r²SCAN+rVV10 shifted to the HSE06 gap gives Cu3 P5 Sr6 (space group P4_2mc, #105) a calculated onset–gap separation (E_onset − E_gap) of 0.18 eV, a lowest photon energy with direct absorption coefficient α_dir ≥ 10 μm⁻¹ of 2.08 eV, an α at 589 nm (direct transitions only) of 12 per μm and a theoretical maximum power conversion efficiency of a 0.5 μm thick solar cell from direct absorption of 22.1 %.

r²SCAN+rVV10 shifted to the HSE06 gap predicts that La1 Pu2 Te6 Tl3 (space group C2/m, #12) has a calculated onset–gap separation (E_onset − E_gap) of 0.28 eV, a lowest photon energy with direct absorption coefficient α_dir ≥ 10 μm⁻¹ of 2.70 eV, an α at 589 nm (direct transitions only) of 4.3 per μm and a theoretical maximum power conversion efficiency of a 0.5 μm thick solar cell from direct absorption of 24.2 %.

r²SCAN shifted to the HSE06 gap gives Ce1 Er3 S6 (space group P2_1/m, #11) (remark: 4f levels left out) a calculated onset–gap separation (E_onset − E_gap) of 0.06 eV, a lowest photon energy with direct absorption coefficient α_dir ≥ 10 μm⁻¹ of 4.01 eV, an α at 589 nm (direct transitions only) of 0.96 per μm and a theoretical maximum power conversion efficiency of a 0.5 μm thick solar cell from direct absorption of 16.5 %.

r²SCAN+rVV10 shifted to the HSE06 gap predicts that C18H13N5 (space group P-1, #2) has a calculated onset–gap separation (E_onset − E_gap) of 0.00 eV, a lowest photon energy with direct absorption coefficient α_dir ≥ 10 μm⁻¹ of 3.68 eV, an α at 589 nm (direct transitions only) of 0.00 per μm and a theoretical maximum power conversion efficiency of a 0.5 μm thick solar cell from direct absorption of 19.4 %.

r²SCAN shifted to the HSE06 gap predicts that Al1 Ca2 F8 (space group C2/m, #12) has a calculated onset–gap separation (E_onset − E_gap) of 0.03 eV, a lowest photon energy with direct absorption coefficient α_dir ≥ 10 μm⁻¹ of 1.99 eV and a theoretical maximum power conversion efficiency of a 0.5 μm thick solar cell from direct absorption of 23.3 %.

r²SCAN+rVV10 shifted to the HSE06 gap predicts that Cl1 I1 O1 U1 (space group R3m, #160) has a calculated onset–gap separation (E_onset − E_gap) of 0.06 eV, a lowest photon energy with direct absorption coefficient α_dir ≥ 10 μm⁻¹ of 2.18 eV, an α at 589 nm (direct transitions only) of 4.7 per μm and a theoretical maximum power conversion efficiency of a 0.5 μm thick solar cell from direct absorption of 21.8 %.

r²SCAN shifted to the HSE06 gap predicts that Al2 As4 Ca3 (space group C2/c, #15) has a calculated onset–gap separation (E_onset − E_gap) of 0.67 eV, a lowest photon energy with direct absorption coefficient α_dir ≥ 10 μm⁻¹ of 2.74 eV, an α at 589 nm (direct transitions only) of 0.30 per μm and a theoretical maximum power conversion efficiency of a 0.5 μm thick solar cell from direct absorption of 12.7 %.

r²SCAN+rVV10 shifted to the HSE06 gap predicts that C32H30S2 (space group P-1) has a calculated onset–gap separation (E_onset − E_gap) of 0.02 eV, a lowest photon energy with direct absorption coefficient α_dir ≥ 10 μm⁻¹ of 2.84 eV, an α at 589 nm (direct transitions only) of 0.00 per μm and a theoretical maximum power conversion efficiency of a 0.5 μm thick solar cell from direct absorption of 4.7 %.